Simulation summary

Zr₄AuGa (No. 124), neutral Zr(Au) center, 24-atom cell, from the pure elements; OFR2 (remark: doubtful: it includes the strain energy of another functional's geometry); E_form 1.52 eV
In₇AlP₄As₄ (No. 6), neutral V(In) center (site 5 of 7), 32-atom cell, from the pure elements; hybrid DFT (HSE06) (remark: doubtful: it includes the strain energy of another functional's geometry); E_form 4.68 eV
La₆IrCoPt₂ (No. 146), neutral Ptᵢ center, 30-atom cell, from the pure elements; DFT (r2SCAN); E_form -2.02 eV
Mg₂Cd₂Zn₃O₇ (No. 160), neutral V(Mg) center (site 1 of 2), 42-atom cell, from the pure elements; r2SCAN+rVV10; E_form 8.78 eV
Ta5NbN3 (R3), neutral Nb vacancy, 36-atom cell, from the pure elements; hybrid DFT (HSE06) (remark: doubtful: it includes the strain energy of another functional's geometry); E_form 2.31 eV
Ru₂CoAl₃ (No. 129), neutral Al(Ru) center (site 2 of 2), 24-atom cell, from the pure elements; PET-OMat-S (machine-learned potential); E_form 0.27 eV
HfIr₃B₄ (No. 176), neutral Ir(Hf) center, 32-atom cell, from the pure elements; MS1 (remark: doubtful: it includes the strain energy of another functional's geometry); E_form 4.64 eV
YNiCuZn (No. 160), neutral V(Zn) center, 32-atom cell, from the pure elements; hybrid DFT (HSE06) (remark: doubtful: it includes the strain energy of another functional's geometry); E_form 1.72 eV